HfZrO4 (I41/a) was studied in MACE-MPA-0 (machine-learned potential), where its total energy with respect to the R-3m structure equals -32.14 meV per atom.